{"formula": "SiH2I2 adsorbed on a free monolayer of MoS2", "case": "coverage 0.72 per nm², intact", "xc": "r²SCAN+rVV10", "minimum nonbonded I(ads)···S(surf) distance [Å]": 3.88, "largest Δr(I–Si) upon adsorption [Å]": 0.003, "largest Δr(Si–H) upon adsorption [Å]": 0.002}